Calculated properties

## SiH₃SiH₂ on EtCp-covered Co/Si-terminated CoSi(100) (1.9 EtCp per nm²), slab area 1.56 × 10⁻¹⁴ cm² per cell
r²SCAN+rVV10//rev-vdW-DF2 results
remark: the same calculation in rev-vdW-DF2 missed its lab check on clean surfaces; the slab's lower magnetic state isn't used; the clean surface's cell may differ in width
coverage-induced change in adsorption energy from the clean surface (positive if weaker): 0.00 eV

## cation–anion co-doped tetragonal Hf₀.₅Zr₀.₅O₂ (P42/nmc) with Y on 3.12% of cation sites and F on 1.56% of anion sites, no applied stress, one SQS realization with cell contents Zr₁₆Hf₁₅YO₆₃F
DFT (PBEsol) results
remark: not checked against measurements
theoretical band-gap energy (counting any defect levels): 4.20 eV

## glassy HfOF₂, reaction Hf* + 4 F* + 4 HCOOH(g) → Hf vacancy + Hf(HCOO)4(g) + 4 HF(g) at a top Hf atom (originally bonded to 6 F), periodic surface cell, 1.39 nm² in area
HSE06-D3(BJ)//r²SCAN+rVV10 results
remark: r2SCAN+rVV10 missed its lab check on which materials etch; one site of one small amorphous model
overall reaction energy per atom removed: 3.28 eV

## second transition state of F⁻-induced Si-Si bond cleavage in the Si cluster model Si(SiH₃)(OH)₂-SiH₃ in aqueous solution, 6 further explicit waters, etchant at 1 mol/L, associative path; at this point: Si-Si breaks
ωB97M-V/SMD//B3LYP-D4 results
Wiberg index of the scissile Si–Si bond to the leaving group: 0.24
central Si atomic charge (IAO): 1.48 e
leaving Si atom charge (IAO): -0.23 e

## ZnO [P63mc], wurtzite structure, under a constant hydrostatic pressure of 4 GPa, in tension along [2-1-10], other stresses relaxed, stress and strain counted from the hydrostatic state
DFT (PBEsol) results
true stress at 1% tensile strain: 1.06 GPa
true stress at 2.5% tensile strain: 2.63 GPa
true stress at 5% tensile strain: 5.25 GPa
true stress at 7.5% tensile strain: 7.63 GPa
true stress at 10% tensile strain: 9.92 GPa
true stress at 12.5% tensile strain: 11.9 GPa

## In₂O₃ in the amorphous phase, In atom (bonded to 6 O at 2.10 to 2.36 Å), melt-quench model no. 5, without defects
r²SCAN with semicore states results
remark: such values missed their lab check, which had only other elements; a learned potential made the glass
¹¹⁵In quadrupole coupling C_Q (eQV_zz/h): 266 MHz

## Co atom inserted into amorphous SrTiO₃, charge q = 0, average of all cells
DD-PBE0 on r²SCAN geometries results
remark: not checked against measurements; a learned potential made the glass; charge or spin leaves the guest in some cells
activation barrier for moving 10 Å from the ground-state site: 1.13 eV

## gaseous Te(OH)(OtBu), name: (tert-butoxo)(hydroxo)tellurium
binary-encounter-Bethe (BEB) theory on G0W0 levels//ωB97X-D3(BJ) results
remark: not checked against measurements
total electron impact ionisation cross-section at 10 eV: 0.579 Å²
total electron impact ionisation cross-section at 12 eV: 1.35 Å²
total electron impact ionisation cross-section at 15 eV: 3.45 Å²
total electron impact ionisation cross-section at 20 eV: 7.93 Å²
total electron impact ionisation cross-section at 30 eV: 14.3 Å²
total electron impact ionisation cross-section at 50 eV: 19.5 Å²

## amorphous indium gallium zinc oxide with an atomic ratio of In:Ga:Zn = 5:1:6, O atom (neighbours Zn at 2.01 Å (which has 4 O), Zn at 2.03 Å (4 O), In at 2.04 Å (5 O), In at 2.18 Å (6 O)), no defects, quench #7, broadening = 1 eV, energy calibrated to expt. ZnO peak
r²SCAN with a full core hole results
remark: not checked against measurements; a learned potential made the glass
O K-edge absorption intensity at the top of peak 1 of 3 (as a cross section): 0.99 Mb
peak absorption cross section at the oxygen K edge (2nd peak out of 3): 0.68 Mb
O K-edge absorption cross section at the 3rd of 3 peaks: 0.48 Mb

## one C atom on free-standing monolayer 1H-MoS2 with one S vacancy in the upper face, where it lands from above
HSE06-D3(BJ) on r²SCAN+rVV10 geometries results
theoretical Eg at Γ (80-atom periodic sheet): 1.57 eV

## α-Al2O3 [R-3c], Zn on Al's site next to Zn on Al's site, charge +1, spin 3/2, about C1 symmetry, nucleus: Zn with 6 O at 1.92 to 2.08 Å, part of the defect, 1.99 Å from the atom with the most spin
DD-PBE0 on HSE06 geometries results
remark: the ground state is unsure; the isotropic part lacks core polarization
a_iso(⁶⁷Zn): -38.2 MHz
⁶⁷Zn dipolar hyperfine coupling T (A∥ = a_iso + 2T): -4.49 MHz

## Ni₃Si (trinickel silicide) [Pm-3m], tin atom occupying a nickel lattice site, chemical potentials bounded by the elemental phases or spontaneous vacancy formation, competing compounds not considered
PBEsol on r²SCAN geometries results
remark: not checked against measurements
heat of solution of bulk tin at the Ni-rich limit: 1.89 eV
heat of solution of bulk tin at the Si-rich limit: 1.18 eV

## ZnSnO₃ glass, reaction Zn-O + HF → Zn-F + H-O of one molecule with one Zn-O bond, Zn–O scission at a site chosen as representative, 1.93 Å bond, target Zn bound to 4 O, leaving-group O shared by 3 Zn and 1 Sn at 110°, 119° and 126° to the cleaved bond
PBE0-D3(BJ) on r²SCAN+rVV10 geometries results
remark: the same calculation in r2SCAN+rVV10 missed its lab check on reaction energies; a learned potential made the glass; other bonds change too; the search is unsure in glasses with a metal; the molecule falls apart with no barrier; the attacked bond doesn't fully break
net reaction energy E_rxn (reference: molecule in vacuum and empty glass matrix, negative values favorable): -0.42 eV

## IrSi (iridium monosilicide) [Pnma], MnP-type, b < a < c, uniaxial tension along [010], all other stress components relaxed
DFT (PBEsol) results
remark: the same calculation in r2SCAN missed its lab check; in r2SCAN an instability sets in before the peak
ideal strength in tension (first peak of the true stress vs. strain curve): 19.8 GPa

## reaction Ni(iPr-dad)2* → Ni(CH3CH(CH3)NCHCHNC(CH3)CH3)(iPr-dad)* + H* on Al/Ni-terminated NiAl(110) precovered with 1.8 CH3CH(CH2)CH3 per nm², 1.64 nm² cell, iPr-dad: 1,4-diisopropyl-1,4-diazabutadiene
RPBE//rev-vdW-DF2 results
remark: any barrier to entering the layer is left out
transition-state energy referenced to the vapour-phase reactant: 2.11 eV

## wurtzite GaN [P63mc], In on Ga's site next to a vacancy of Ga, net spin 2 μB at charge +1 and 3 μB at charge 0
HISS results
remark: the same atoms are lower as another defect; may be a broken-symmetry spin state; the spin is unsure; such values missed their lab check
vertical emission energy for radiative electron capture at charge state +1: 2.25 eV
vertical defect-to-conduction-band transition energy, initial charge 0: 3.51 eV
photon energy of vertical emission on hole capture at charge 0, if radiative: 0.55 eV
E_abs for hole photoemission to the valence band from q = +1 (vertical): 1.81 eV

## tetragonal PbTiO3 [P4mm], Cd on Ti's site
DD-RSH-CAM results
dNN(Cd–O) at q = 0: 2.14 angstrom
off-centre displacement of the Cd atom at charge 0: 0.15 angstrom
dNN(Cd–O) at q = -2: 2.13 angstrom
off-centre displacement of the Cd atom at charge -2: 0.19 angstrom

## AlN(10-10) at zero adsorbate coverage, etch step *AlCl2 + Cl2(g) → *AlCl2-Cl + Cl (on 1 Al and 1 N), where Cl is shared with Al (Cl2 splitting its Cl-Cl bond; once the site has reacted with 2 Cl2), periodic surface cell, 0.93 nm² in area
r²SCAN+rVV10 results
remark: not checked against measurements
adsorption energy before reaction (negative if bound): -1.22 eV

## rutile-type TiO₂ with 1 Mg and 2 Sb substituted on the Ti sublattice per 16-formula-unit cell, most stable configuration found, cell and ions fully relaxed, Cm symmetry, ideal rutile axes (a ≤ b)
r²SCAN+rVV10 results
remark: not checked against measurements; the rutile cell can't hold a distortion that may lower it; functionals disagree on whether it's polar; its symmetry isn't settled; undoped rutile TiO2 comes out much too soft; includes local shifts around the defects
polar displacement parallel to a averaged over titanium sites: 0.012 angstrom
average polar displacement of Ti along b: 0.012 angstrom
mean Ti polar displacement along the c axis: 0.000 angstrom

## β-Si₃N₄(10-10) (NH₂: 4.5 nm⁻², NH: 4.5 nm⁻²), etch step (*N)3SiF + HCl(g) → (*N)2SiClF + *NH (HCl breaking the Si-N back bond), simulation box with 1.32 nm² in-plane area
transition-state theory on RPBE//r²SCAN+rVV10 results
remark: r2SCAN+rVV10 missed its lab check on barriers; a higher saddle may lie on the way
decadic logarithm of the barrier-crossing frequency per vacant site in s⁻¹ from the gas at 1 Torr and 250 °C: -11.5
decadic logarithm of the barrier-crossing frequency per vacant site in s⁻¹ from the gas at 1 Torr and 600 °C: -6.0

## SiO2 on Si(001) under 1.5% biaxial compression, O atom (bonded to 1 H at 1.05 Å and 2 Si at 1.72 Å; bonded to the added H; 4.2 Å into the amorphous SiO2 from the interface) at interstitial H (charge +1; 4.8 Å into the amorphous SiO2 from the interface) in a stack
r²SCAN ΔSCF on HSE06 geometries results
remark: atoms' shifts narrowly missed their lab check; one small model of the interface
O 1s XPS peak shift toward higher binding energy from the average position inside the amorphous SiO₂ before the defect is introduced: 2.80 eV

## Cl transport along the Σ11 (113)/[1-10] symmetric tilt grain boundary in face-centred cubic Cu
DFT (PBEsol) results
remark: the same calculation in r2SCAN missed its lab check
Q ∥ [1-10] (incl. any defect formation): 1.26 eV
Q ∥ [33-2] (incl. any defect formation): 1.57 eV
activation energy difference relative to bulk diffusion, along the easiest direction: -0.33 eV
Qgb − Qv + E_seg (minimum over directions, E_seg < 0 for segregation): -0.79 eV

## regular Si-Si bond with an added Cl atom near the SiO₂/Si₀.₇₅Ge₀.₂₅(001) interface, Si₀.₇₅Ge₀.₂₅ strained to Si, at a depth of 1.6 Å in the Si₀.₇₅Ge₀.₂₅ from interface 1
HISS results
remark: one site in one model; the passivant doesn't stay bonded at the defect; the defect moves or rebonds away from this site; its depth differs with its charge; not checked against measurements
defect passivation energy with a reservoir of Cl₂ molecules and a mid-gap Fermi level in Si₀.₇₅Ge₀.₂₅ (negative for an exothermic reaction): -0.34 eV
defect passivation reaction energy from HCl evolving 1/2 H₂, exothermic negative, EF at midgap of Si₀.₇₅Ge₀.₂₅: 0.68 eV

## 4H-silicon carbide [P6₃mc], magnesium atom occupying a silicon lattice site, 4H stacking, defect charge -1, approximate C3v local symmetry
PBEsol at r²SCAN's lattice results
mean Mg–C distance over 3 neighbors of the defect Mg atom in a 96-site cell with one k-point: 2.081 angstrom

## excess hydrogen atom in a-Ru₇₂B₂₈, avg. across cells
r²SCAN on a learned potential's geometries results
remark: a learned potential made the glass; too high, as those sites weren't relaxed in DFT
median ΔE of the other sites relative to the lowest-energy site: 0.66 eV

## α-cristobalite SiO₂(101) surface with 4.9 single silanol groups per nm², band of the Hf-Cl stretch of Cl bonded to Hf (mixed with the motion of the slab's own bonds; 3 modes per cell) at the reacting site after the step Al-O-H* + HfCl4 → Al-O-HfCl3* + HCl (earlier: AlMe3 monomer binds at O-H and loses Me as CH4, then H2O replaces the grafted group's Me with OH, releasing CH4 (twice)), computational cell 1.6 nm² in area
rev-vdW-DF2 results
remark: such values missed their lab check in r2SCAN+rVV10; the product may have lower forms; less sure, as it couples to atoms that were held
intensity-weighted band centre (harmonic): 352 cm⁻¹

## gas-phase reaction of Pt(CH₃)₂(cod) with Si₂Cl₆ giving Pt(SiCl₃)(CH₃)(cod) and SiCl₃CH₃, cod: 1,5-cyclooctadiene
transition-state theory with Eckart tunneling on ωB97M-V//ωB97X-D3(BJ) results
remark: not checked against measurements; part of the path wasn't followed, so the barrier may be higher
log10 per-collision reaction probability (HPL, 100 °C): -24.8
log10 per-collision reaction probability (HPL, 200 °C): -21.1
log10 per-collision reaction probability (HPL, 300 °C): -18.7
log10 per-collision reaction probability (HPL, 400 °C): -16.9

## diamond-cubic germanium [Fd-3m], phosphorus on a lattice site neighboring phosphorus on a lattice site, total spin moment of 0 μB in the +2 charge state and 1 μB in the +1 charge state
HISS results
remark: the pair isn't bound at some charges
generalized coordinate change ΔQ, charge states +2/+1: 3.67 amu^½ Å
maximum displacement of any atom between the q = +2 and q = +1 geometries: 0.23 angstrom

## Si(100)-(2×1), with one H on each dimer atom, reaction Si-H* + Al(NMe2)3 → Si-Al(NMe2)2* + HNMe2 (ligand exchange on a hydrogen-ended surface), 1.18 nm² cell
r²SCAN+rVV10 results
remark: not checked against measurements
intrinsic activation energy (adsorbed state to transition state): 0.75 eV
ETS relative to the separated reactants: 0.10 eV
Ea,rev (from adsorbed products): 1.52 eV
overall Ea (max. rise from any state to a later state, incl. desorption): 1.44 eV

## CdI₂-type ZnBr₂ layer stacked antiparallel on ZrSe₂ in the AbC AcB configuration, registry given bottom first, anions in caps, strained to a shared lattice constant a
HSE06-D3(BJ) on r²SCAN+rVV10 geometries results
remark: not checked against measurements
out-of-plane potential difference (top minus bottom, in vacuum): 91.9 mV

## ordered Hf₀.₅Zr₀.₅O₂ [Pc], tantalum atom occupying a hafnium lattice site neighboring a gallium atom occupying a hafnium lattice site, polar orthorhombic phase, Hf and Zr in alternate (001) planes, charge +1, spin 1/2, about C1 symmetry, nucleus: Hf with 7 O at 2.03 to 2.37 Å, 2.37 Å from the atom with the most spin
PBEsol on HSE06 geometries results
remark: a lower, rearranged state exists; the isotropic part lacks core polarization
isotropic component of the ¹⁷⁷Hf hyperfine tensor: -10.1 MHz
¹⁷⁷Hf anisotropic hyperfine parameter b (A∥ = a + 2b): 0.36 MHz

## F_O defect in a-Ga-Zn-O (Ga/Zn = 5/1), O site originally coordinated by three Ga atoms at 1.79, 1.88 and 1.91 Å
DD-PBE0 results
remark: a learned potential made the glass; not checked against measurements; one site in one model; one of its charges may have a lower form; it settled at another place or with other bonds
trap depth Ec − Et (+1/-1): 0.93 eV